GGA-PBEsol gives Rh randomly substituted for Ta in cubic tantalum [Im3̄m] (N_defects/N_sites = 3.0/100) a root mean square deviation (RMSD) of atomic positions from the lattice sites of 0.03 Å and a largest principal strain against the equal-volume perfect lattice in any cell, good to 2 points of 0.2 %.

GGA-PBEsol gives randomly placed Zr atoms on Ti sites in TiSi2 [Fddd] (11.9 per 100 lattice sites, or 36% of the Ti sites) a root mean square deviation (RMSD) of atomic positions from the lattice sites of 0.06 Å and a largest principal strain against the equal-volume perfect lattice in any cell, good to 2 points of 0.3 %.

GGA-PBEsol predicts that Hf randomly substituted for Ru in hexagonal ruthenium [P6₃/mmc] (N_defects/N_sites = 12.0/100) has a root mean square deviation (RMSD) of atomic positions from the lattice sites of 0.10 Å and a largest principal strain against the equal-volume perfect lattice in any cell, good to 2 points of 0.7 %.

GGA-PBEsol predicts that W randomly substituted for Al in tetragonal copper dialuminide [I4/mcm] (11.9 defects per 100 lattice sites, i.e. 18% of the Al sublattice) (remark: a cell changed shape, which a film might not allow) has a root mean square deviation (RMSD) of atomic positions from the lattice sites of 0.20 Å and a largest principal strain against the equal-volume perfect lattice in any cell, good to 2 points of 3.8 %.

GGA-PBEsol predicts that O atoms dispersed at random in the lattice interstices of cubic trimolybdenum silicide [Pm3̄n] (N_defects/N_sites = 3.1/100) (remark: the interstitials may not be on their most stable site) has a root mean square deviation (RMSD) of atomic positions from the lattice sites of 0.10 Å, a largest principal strain against the equal-volume perfect lattice in any cell, good to 2 points of 0.5 %, an average CN (interstitial–Si) of 1 and an average CN (interstitial–Mo) of 3.4.

GGA-PBEsol predicts that Zn randomly substituted for Al in cubic scandium trialuminide [Pm3̄m] (12.0 defects per 100 lattice sites, i.e. 16% of the Al sublattice) has a root mean square deviation (RMSD) of atomic positions from the lattice sites of 0.03 Å and a largest principal strain against the equal-volume perfect lattice in any cell, good to 2 points of 0.1 %.

GGA-PBEsol predicts that B randomly substituted for Si in cubic cobalt monosilicide [P2₁3] (defect site fraction 12.0/100 overall, 24% on Si sites, spin-polarized with FM initial guess) has a root mean square deviation (RMSD) of atomic positions from the lattice sites of 0.14 Å and a largest principal strain against the equal-volume perfect lattice in any cell, good to 2 points of 0.5 %.

GGA-PBEsol gives Pd randomly substituted for Co in cubic cobalt disilicide [Fm3̄m] (2.9 defects per 100 lattice sites, i.e. 9% of the Co sublattice) a root mean square deviation (RMSD) of atomic positions from the lattice sites of 0.07 Å and a largest principal strain against the equal-volume perfect lattice in any cell, good to 2 points of 0.5 %.

GGA-PBEsol predicts that Ar randomly substituted for W in cubic tungsten [Im3̄m] (N_defects/N_sites = 3.0/100) has a root mean square deviation (RMSD) of atomic positions from the lattice sites of 0.04 Å and a largest principal strain against the equal-volume perfect lattice in any cell, good to 2 points of 0.1 %.